Computed values

Ba2AuInO5 [#123] was studied in r²SCAN+rVV10, where its ρ equals 7.85 g/cm³, its E_hull (compound itself excluded from the hull) equals -17 meV per atom and its E_coh per atom equals 4.84 eV per atom.
ThRu2P2 [I4/mmm] was studied in r²SCAN, where its ρ equals 9.70 g/cm³, its E_coh per atom equals 6.14 eV per atom and its DOS at the Fermi level equals 0.491 per eV per atom.
Within r²SCAN+rVV10, NaOsAlH6 [#216] is found to have a ρ of 5.06 g/cm³, an E_hull (compound itself excluded from the hull) of 271 meV per atom and an E_coh per atom of 3.03 eV per atom.
Within r²SCAN, KIn(CO3)2 [#148] is found to have a ρ of 3.45 g/cm³, an E_hull (compound itself excluded from the hull) of -93 meV per atom and an E_coh per atom of 5.30 eV per atom.
Within r²SCAN, orthorhombic perovskite cesium lead trichloride is found to have a ρ of 4.17 g/cm³, an E_hull (compound itself excluded from the hull) of -5 meV per atom and an E_coh per atom of 3.26 eV per atom. As measured, it has a density of 4.24 g/cm³ (orthorhombic, 298 K).
Sc2GeB2 [#187] was studied in r²SCAN, where its ρ equals 4.45 g/cm³, its E_hull (compound itself excluded from the hull) equals 128 meV per atom, its E_coh per atom equals 5.64 eV per atom and its DOS at the Fermi level equals 0.53 per eV per atom.
CuAl2-type Ta2Ni [#140] was studied in r²SCAN, where its ρ equals 15.06 g/cm³, its E_hull (compound itself excluded from the hull) equals -60 meV per atom, its E_coh per atom equals 7.11 eV per atom and its DOS at the Fermi level equals 0.85 per eV per atom.
AgIn4 [#124] was studied in r²SCAN+rVV10, where its ρ equals 7.82 g/cm³, its E_hull (compound itself excluded from the hull) equals 30 meV per atom, its E_coh per atom equals 2.75 eV per atom and its DOS at the Fermi level equals 0.41 per eV per atom.